Computed values

Calculations on KCr3O8 (space group P21/c) with r²SCAN+U yield a density of 3.14 g/cm^3 and an E_hull (compound itself excluded from the hull) of 46 meV atom⁻¹.
With r2SCAN, we obtain for AcMnN₂ (space group I4̄2d, #122) a density of 8.60 g/cm^3, an E_hull (compound itself excluded from the hull) of 238 meV atom⁻¹, an E_coh per atom of 4.89 eV per atom and a density of states at the Fermi level of 0.09 per eV per atom.